monoclinic ZrO2(-111), hydroxylated (4.5 bridging OH per nm²), reaction O-H* + Ru(cymene)(chd) → O-Ru(cymene)(chd·H)* (Ru(cymene)(chd) = (1,3-cyclohexadiene)(p-cymene)ruthenium), 1.33 nm² cell, gas at 10 Pa
functional: transition-state theory on HSE06-D3(BJ)//r2SCAN+rVV10
remark: r2SCAN+rVV10 missed its lab check on sticking probabilities; a lower path may exist; the product can fall back, so it assumes a further step that takes 1 s; the saddle may be that of another motion; with estimated vibrations
log10(net TOF / s⁻¹) at 150 °C, without competing reactions: -13.8
log10(net TOF / s⁻¹) at 250 °C, without competing reactions: -12.8
log10(net TOF / s⁻¹) at 350 °C, without competing reactions: -13.2
log10(net TOF / s⁻¹) at 450 °C, without competing reactions: -13.4

bare TiN(100), reaction [C4H3S]* + Mo(CO)6 → [C4H3S]Mo(CO)5* + CO at a full inhibitor layer of thiophene (bound by thiophene → C4H3S* + ½ H2; 3.9 per nm²), less one molecule per cell,, 1.78 nm² cell
functional: optB88-vdW//r2SCAN+rVV10
remark: not checked against measurements; from a constrained structure, not a true saddle
ΔE_TS (vs. separated reactants): 0.72 eV
energy barrier with respect to the adsorbed state: 1.85 eV

amorphous SiO2 with 4.1×10¹⁴ OH/cm², reaction O-H* + Co(iPr-amd)2 → O-Co(iPr-amd)* + HiPr-amd (Co(iPr-amd)2 = bis(N,N'-diisopropylacetamidinato)cobalt), 1.45 nm² cell, gas at 10 Pa
functional: transition-state theory on r2SCAN+rVV10
remark: this method missed its lab check on sticking probabilities; from a constrained structure, not a true saddle; its electronic state is in doubt; one patch of a glass that a learned potential made; the slab has a lower form; with estimated vibrations
log10(net TOF / s⁻¹) at 150 °C, without competing reactions: 1.6
log10(net TOF / s⁻¹) at 250 °C, without competing reactions: 1.0
log10(net TOF / s⁻¹) at 350 °C, without competing reactions: -0.3
log10(net TOF / s⁻¹) at 450 °C, without competing reactions: -1.3

amorphous TiO2 with 4.1×10¹⁴ OH/cm², reaction O-H* + TiCl4 → O-TiCl3* + HCl at a full inhibitor layer of acetylacetone (enol) (bound by Hacac + OH* → C5H7O2* + H2O; 2.0 per nm²), less one molecule per cell,, 1.46 nm² cell
functional: rev-vdW-DF2//r2SCAN+rVV10
remark: not checked against measurements; one patch of a glass that a learned potential made
ΔE_TS (vs. separated reactants): -0.20 eV
energy barrier with respect to the adsorbed state: 0.46 eV
change in transition-state energy on inhibition, inhibited minus uninhibited, most favourable site on each surface: 0.60 eV
reaction energy to the adsorbed products, relative to the separated reactants: -0.65 eV
net reaction energy with reactants and products at infinite separation: -0.31 eV

disordered RuO2 layer on Ru(0001), with 3.8 OH per nm² (a model of ruthenium's native oxide), carrying the product of O-H* + Mo(NMe2)4 → O-Mo(NMe2)3* + HNMe2, reaction Mo(NMe2)3* + H2 → MoH(NMe2)2* + HNMe2, 1.57 nm² cell
functional: r2SCAN+rVV10
remark: one patch of a glass that a learned potential made; the precursor's own reaction is doubtful
final-state (FS) bond length of the new Mo–H bond: 1.70 Å

clean Ru(0001), reaction C3H8N* + H2O → NMe3 + OH* at a full inhibitor layer of trimethylamine (bound by NMe3 → C3H8N* + ½ H2; 3.2 per nm²), 1.57 nm² cell
functional: r2SCAN+rVV10
remark: this method missed its lab check on layers' densities and losses
ΔE_TS (vs. separated reactants): 0.41 eV
reaction energy to the adsorbed products, relative to the separated reactants: -0.40 eV
net reaction energy with reactants and products at infinite separation: 0.58 eV
ΔE, separated reactants → separated products, annealed surface: 0.26 eV
product desorption energy: 0.98 eV

clean Cu(111), dimethylbis(methylcyclopentadienyl)hafnium adsorbed on a full inhibitor layer of butanethiol (bound by BuSH → C4H9S* + ½ H2; 6.1 per nm²), 1.48 nm² cell
functional: rev-vdW-DF2//r2SCAN+rVV10
remark: not checked against measurements
non-dissociative adsorption energy (negative if bound): -0.45 eV

amorphous Si3N4 with surface densities of 4.3 NH2 and 4.3 NH per nm², HfCl4 adsorbed on a full inhibitor layer of pinacolborane (bound by HBpin + H* → BC6H12O2* + H2; 1.7 per nm²), 1.16 nm² cell
functional: transition-state theory on HSE06-D3(BJ)//r2SCAN+rVV10
remark: not checked against measurements; one patch of a glass that a learned potential made; the slab has a lower form; with estimated vibrations
Arrhenius activation energy of molecular desorption at 250 °C: 1.90 eV
log10(k_des/s⁻¹) for molecular desorption at 150 °C: -4.3
log10(k_des/s⁻¹) for molecular desorption at 250 °C: 0.1
log10(k_des/s⁻¹) for molecular desorption at 350 °C: 3.0